Simulation summary

substitutional Ni at the Al site of the Σ5 (310)[001] symmetric tilt grain boundary in CsCl-type RuAl, area per solute atom of 0.84 nm² by RPBE (remark: not checked against measurements) -> segregation energy from a substitutional site in bulk RuAl (negative if bound) (most stable site) -0.62 eV